perovskite NiLaO₃ in R3̄c was studied in r2SCAN, where its largest atomic moment equals 0.98 μB, its magnetisation equals 0.21 T, its size of the spin polarisation at Fermi level equals 100 % and its lead of parallel spins over the best other order equals 12 meV per magnetic atom.
An interstitial arsenic atom in γ-tantalum oxynitride was studied in r²SCAN, against HSE06's band edges, where its defect's donor level, below the conduction-band bottom equals 0.54 eV, its defect's acceptor level, above the valence-band top equals 2.83 eV and its defect's deepest level, from the nearer band edge equals 1.12 eV.
Within r2SCAN, GaZnMn₂ in P4/mmm is found to have an energy of the cheapest swap of two unlike atoms of 0.11 eV.
SnGaMn in P4/nmm was studied in r2SCAN, where its density equals 7.12 g/cm³, its energy above competing phases equals 76 meV/atom, its cohesive energy equals 3.19 eV/atom and its states at Fermi level equals 0.44 per eV per atom.
BiSc₄S₂ in Cmcm was studied in r²SCAN+rVV10, where its shear modulus equals 46 GPa and its Young's modulus equals 117 GPa.
NbTc2As in Fm-3m was studied in r2SCAN, where its density equals 10.15 g/cm³, its energy above competing phases equals 170 meV/atom, its cohesive energy equals 5.68 eV/atom and its states at Fermi level equals 0.19 per eV per atom.
perovskite scandium chromite was studied in r²SCANh, where its theoretical band gap equals 3.82 eV.
BiSb₃S₆ in Pmc2₁ was studied in G0W0 with the Wannier-Mott model (from r²SCAN) (remark: with the binding by the Wannier-Mott model), where its theoretical optical gap by G0W0 and the Bethe-Salpeter equation equals 1.81 eV and its energy of the lowest direct exciton by G0W0 and the Bethe-Salpeter equation equals 1.81 eV.